Computed values

The (100) face of Cu5 Mg1 [No. 12] (15.5 Å film) was studied in r²SCAN, where its average nearest-neighbor distance ⟨d_NN⟩ equals 2.503 Å, its slab thickness d between the centres of the outermost atoms equals 14.06 Å and its minimum nearest-neighbour distance equals 2.414 Å.
The (100) face of Ag2 Ba1 Hf1 Se4 [No. 23] (10.0 Å film) was studied in r²SCAN, where its average nearest-neighbor distance ⟨d_NN⟩ equals 2.654 Å, its slab thickness d between the centres of the outermost atoms equals 10.34 Å and its minimum nearest-neighbour distance equals 2.495 Å.
The (001) surface of ZrTa5Ru6 [P2/m] (6.8 Å film) was studied in r²SCAN, where its average nearest-neighbor distance ⟨d_NN⟩ equals 2.673 Å, its slab thickness d between the centres of the outermost atoms equals 4.601 Å and its minimum nearest-neighbour distance equals 2.605 Å.
Within HSE, the (10-11) surface of AlSnO3 [P-31m] (10.8 Å film) is found to have an average nearest-neighbor distance ⟨d_NN⟩ of 1.865 Å, a slab thickness d between the centres of the outermost atoms of 9.999 Å and a minimum nearest-neighbour distance of 1.774 Å.